Computed values

amorphous SiO2 with 4.1 F per nm², etch step (*O)2SiF2 + H2O(g) → (*O)SiF2(OH) + *OH (H2O breaking the Si-O back bond), at the Si that starts bonded to F at 1.56, F at 1.58, O at 1.60 and O at 1.61 Å, whose 1.61 Å bond breaks, 1.45 nm² cell
functional: r2SCAN+rVV10
remark: one patch of a glass that a learned potential made; one site of one small amorphous model; the surface is metastable, as it has a lower form; charges from the smooth valence density
total Bader charge of the atoms that came from the gas (at the transition state): -0.03 e
total Bader charge of the atoms that came from the gas (with the products adsorbed): -0.10 e